Computed values

sodium gallium fluoride NaGaF4 [Cmc21]; r2SCAN; magnetic moment per atom: 0.00 μB per atom
beryllium tungsten oxide BeWO4 [F-43m]; r2SCAN; magnetic moment per atom: 0.00 μB per atom
Ba-Sn compound BaSn5 [P6/mmm]; r2SCAN; magnetic moment per atom: 0.00 μB per atom
lead dysprosium tantalum oxide Pb2DyTaO6 [C2]; PBEsol (remark: 4f moments left out); magnetic moment per atom: 0.00 μB per atom
TlOH·H2O [Pc]; vdW-DF2; magnetic moment per atom: 0.00 μB per atom
Lu2SiBr2 [P-3m1]; r2SCAN+D4; magnetic moment per atom: 0.00 μB per atom
KNbO3 [Pnma]; r2SCAN; magnetic moment per atom: 0.00 μB per atom
barium palladium germanide Ba2Pd3Ge5 [Ibam]; r2SCAN; magnetic moment per atom: 0.00 μB per atom
Sn2(BF4)Cl3 [P31m]; r2SCAN+rVV10; magnetic moment per atom: 0.00 μB per atom
Ca-Pt-Zn compound Ca2Pt3Zn [R-3m]; r2SCAN; magnetic moment per atom: 0.00 μB per atom
lithium silver antimonide Li9Ag3Sb4 [P-43m]; r2SCAN; magnetic moment per atom: 0.00 μB per atom
copper manganese indium sulfide CuMn2InS4 [Pm]; r2SCAN; magnetic moment per atom: 0.00 μB per atom